Q: What does r2SCAN give for a (111)-oriented surface of Ba5Pd2 (C2/c, #15)?
A: The vacuum work function is 2.3 eV.

Task: estimate the r²SCAN+D3 result for a (11-2)-oriented surface of BiTeSe4 (P2/m, #10) (remark: perhaps lowered by a distortion).
Answer: surface energy γ 0.2 J/m2